The Al-vacancy pair (Al_Si–V_C) in 4H-CSi (4H polytype, charge -2, spin 1/2, on the hexagonal site of Si and the quasi-cubic site of C, about Cs symmetry, nucleus: C with 4 Si at 1.85 to 1.90 Å, 1.9 Å from the atom with the most spin, mean of 2 alike) was studied in r²SCAN on HSE06 geometries, where its ∫(ρ↑ − ρ↓) dV over the atom's Voronoi cell equals 0.015 electrons.
Within r²SCAN+rVV10, held-flat layered hexagonal Al0.67Sc0.33N with 12.5% O substituting on the anion sublattice and 4.17% charge-compensating vacancies on the cation sublattice (zero stress, one Al30Sc16N42O6 special quasirandom structure (SQS)) is found to have a mean atomic charge of Al from Bader analysis of 2.52 e, a mean atomic charge of Sc from Bader analysis of 1.90 e, a mean atomic charge of N from Bader analysis of -2.30 e and a mean atomic charge of O from Bader analysis of -1.56 e.
the loss of one H atom from adsorbed CHCHCHC to the N/Ti-terminated TiN(100) surface, leaving CCHCHC* and H* was studied in harmonic transition-state theory on RPBE//rev-vdW-DF2, where its log10(k_f/s⁻¹) at 200 °C equals -5.8, its log10(k_f/s⁻¹) at 300 °C equals -2.7, its log10(k_f/s⁻¹) at 400 °C equals -0.4 and its log10 of the reverse reaction rate per site in s⁻¹ at unit coverages and 300 °C equals 8.6.
solid Zr(C6H10NO2)2(OtBu)2 (C6H10NO2 has SMILES CC([O-])=CC(=O)N(C)C) (molecular solid, C2/c, 2 f.u. per primitive cell, assumed isostructural with the titanium analogue) was studied in r²SCAN-D4//rev-vdW-DF2 (remark: the same calculation in rev-vdW-DF2 missed its lab check on differences between like compounds), where its static-lattice sublimation energy equals 142.8 kJ mol⁻¹, its molar sublimation enthalpy Δ_subH_m(298 K) equals 137.6 kJ mol⁻¹ and its ΔE_disp (D4 part of the static sublimation energy) equals 87.9 kJ mol⁻¹.
Within one-shot HSE06 on r²SCAN+rVV10 orbitals and geometries, an isolated slab of 4 cation layers cut parallel to the (001) plane of β-Ga2O3 (space group C2/m) (clean slab, indexed to a 12.2 × 3.0 × 5.8 Å bulk cell) (remark: not checked against measurements; it may have no barrier to the lower form; only metastable) is found to have a specific surface energy (mean of both faces) of 1.67 J/m^2 and an energy relative to the bulk β (C2/m) phase of 486.6 meV per cation.
Within DFT-PBEsol, the Σ5 (310)[001] symmetric tilt grain boundary in bcc Nb (remark: not checked against measurements) is found to have a W_sep of 3.91 J/m^2.
Within DFT-PBEsol, interstitial C at the Σ7 (321)[-111] symmetric tilt grain boundary in CsCl-type RuAl (one solute per 1.00 nm² of boundary area) (remark: not checked against measurements) is found to have a Δ(2γ_int) per solute atom in the Rice-Wang model, solute at its most stable site on either fracture surface (negative = embrittling) of -0.36 eV.
A Mo atom (bonded to 10 Mo at 2.56 to 3.20 Å and 1 Al at 2.57 Å; in the electrode's outer plane) in a stack of amorphous Al2O3 between Mo(110) electrodes was studied in r²SCAN ΔSCF (remark: atoms' shifts narrowly missed their lab check; one small model of the interface; the stack has a lower, rebuilt form), where its molybdenum 3d5/2 photoelectron binding energy E_b below the Fermi level, calibrated to one experimental reference line equals 227.54 eV and its Mo 3d BE shift vs. the electrode-interior average equals -0.53 eV.
Within ωB97M-V//PBE0-D3(BJ), the gas-phase reaction Sn(NEt2)4 + NH3 → Sn(NH2)(NEt2)3 + HNEt2 (remark: not checked against measurements; the barrier from the reactants' complex may be much higher) is found to have a ΔH^‡ at 298 K for one step, referenced to isolated reactants of 42.5 kJ mol⁻¹, a Gibbs free energy of activation at 298 K and 1 bar (one step, relative to separated reactants) of 92 kJ mol⁻¹, a Gibbs free energy of activation at 500 K and 1 bar (one step, relative to separated reactants) of 125 kJ mol⁻¹ and a Gibbs free energy of activation at 700 K and 1 bar (one step, relative to separated reactants) of 158 kJ mol⁻¹.
Within rev-vdW-DF2, an overlayer of Br atoms on ε-TaN(10-11) (N termination) (surface cell area 1.12 nm²) (remark: not checked against measurements) is found to have an average formation energy per adsorbate at a coverage of 0.9 nm⁻², relative to gas-phase Br2 of -3.05 eV, an average formation energy per adsorbate at a coverage of 1.8 nm⁻², relative to gas-phase Br2 of -3.06 eV, an average formation energy per adsorbate at a coverage of 3.6 nm⁻², relative to gas-phase Br2 of -3.06 eV, an average formation energy per adsorbate at a coverage of 4.5 nm⁻², relative to gas-phase Br2 of -2.83 eV, an average formation energy per adsorbate at a coverage of 5.4 nm⁻², relative to gas-phase Br2 of -2.66 eV and an average formation energy per adsorbate at a coverage of 6.3 nm⁻², relative to gas-phase Br2 of -2.51 eV.
Within r²SCAN ΔSCF on HSE06 geometries, a Si atom (bonded to 3 O at 1.65 to 1.68 Å; 1.6 Å from the defect's centre; 3.3 Å into the amorphous SiO2 from the interface) at an O vacancy (charge -1; spin moment 1 μB; 3.1 Å into the amorphous SiO2 from the interface) in a stack of all-amorphous HfO2-on-SiO2 stack (remark: atoms' shifts narrowly missed their lab check; one small model of the interface; the mean of any spin-split line; the frozen core made Si's shifts 12% too large in test molecules) is found to have a Si 2p core-level shift with respect to the mean binding energy in the interior of a-SiO2 without the defect of -2.35 eV.
A Ga atom (neighbours O at 1.80, 1.84, 1.84 and 1.88 Å; nearest metal Ga at 2.95 Å; 2.62 Å from the defect) at interstitial H (charge 0; as H on metal; nearest metals Ga at 2.1 Å, Ga at 2.5 Å, In at 2.5 Å, Ga at 2.6 Å and Ga at 3.1 Å) in non-crystalline In-Ga oxide of metal composition In:Ga = 1:2 was studied in LAK on r²SCAN geometries (remark: a learned potential made the glass; this form is never the stable one in HSE06), where its integrated s spin density within the atom's PAW sphere equals -0.001 electrons, its on-site p spin magnetisation within the PAW radius equals -0.003 electrons and its spin-up minus spin-down d occupation in the atom's PAW sphere equals -0.001 electrons.
Within rev-vdW-DF2, BH2OH* → BHOH* + H* on Mo(110) (remark: not checked against measurements) is found to have a ΔE_r (each adsorbed species calculated separately) of -0.05 eV.
Within r²SCAN+rVV10//rev-vdW-DF2, HI adsorbed at the Ni-terminated (100) face of δ-Ni2Si, with axes b < a < c (remark: the same calculation in rev-vdW-DF2 missed its lab check on binding energies) is found to have a harmonic free energy of adsorption at 10 Pa and 200 °C of 0.19 eV, a harmonic free energy of adsorption at 10 Pa and 300 °C of 0.40 eV and a harmonic free energy of adsorption at 10 Pa and 400 °C of 0.61 eV.
Within DFT (LDA), an SnS-type monolayer of GeS (at -2% strain along the zigzag axis with the other axis held, relaxed from a polar start) (remark: not checked against measurements) is found to have a 2D stress in the armchair direction (tensile positive) of -0.68 N/m and a zigzag 2D stress σ_zig (positive = tensile) of -1.27 N/m.
Within a collision-limit estimate on PBE0-D3(BJ), the gas-phase reaction [BeI2]2 → 2 BeI2 (remark: not checked against measurements) is found to have a log10(k∞,max/s⁻¹) at 200 °C of 5.5, a log10(k∞,max/s⁻¹) at 300 °C of 7.6 and a log10(k∞,max/s⁻¹) at 400 °C of 9.1.